First-principles data

Formula, Case, Method, Remark, Change in adsorption energy relative to the clean surface (positive = weaker binding) [eV]
NH2 adsorbed on Ru(10-15) precovered with 1.8 acac per nm², "1.69 nm² cell, acac: acetylacetonate", RPBE//rev-vdW-DF2, the same calculation in rev-vdW-DF2 missed its lab check on clean surfaces; the clean surface's cell may differ in width, 0.33